TASK run on an O vacancy with added H near the interface of amorphous Al2O3 on amorphous In3GaZn2O8, 1.3 Å into the amorphous In3GaZn2O8 from interface 1 (remark: one site in one model; the glass itself may hold the carrier; the passivant doesn't stay bonded at the defect; includes a wider rearrangement of the stack; the same calculation in HSE06 missed its lab check) finished: ε(+3/+1) − E_VBM, a-In₃GaZn₂O₈ = 1.97 eV
r2SCAN run on interstitial-type O defect near the boundary of non-crystalline HfO₂ on non-crystalline In₃GaZn₂O₈, inside the amorphous HfO₂ film, 5.9 Å off interface 1, +2 state bonded to 2 hafnium and 1 oxygen, -2 state bonded to 3 hafnium (remark: one site in one model; one charge is only metastable; the same calculation in HSE06 missed its lab check) finished: ε(+1/0) − E_VBM, a-In₃GaZn₂O₈ = -2.19 eV